{"formula": "HfO2 film on the In-terminated InP(001) substrate", "case": "model's 2 In atoms bonded to three O and two P in the InP in a stack", "xc": "PBEsol on HSE06 geometries", "remark": "atoms' shifts narrowly missed their lab check; one small model of the interface", "average initial-state In 3d core-level shift relative to the mean binding energy inside the InP [eV]": -0.32, "initial-state In 3d XPS shift (minimum, referenced to the average peak position inside the InP) [eV]": -0.43, "maximum In 3d BE shift in the initial-state approximation, referenced to the mean BE inside the InP [eV]": -0.21}
{"formula": "amorphous HfO2 on amorphous In3GaZn2O8", "case": "model's 12 In atoms bonded to six O in the amorphous In3GaZn2O8 in a stack", "xc": "PBEsol on HSE06 geometries", "remark": "atoms' shifts narrowly missed their lab check; one small model of the interface", "average In 3d binding-energy shift in the initial-state approximation, referenced to the mean of the indium atoms inside the amorphous In3GaZn2O8 [eV]": -0.09, "min. initial-state In 3d CLS (vs. a-In3GaZn2O8 interior average) [eV]": -0.39, "max initial-state ΔEB(In 3d) relative to the average EB inside the amorphous In3GaZn2O8 [eV]": 0.28}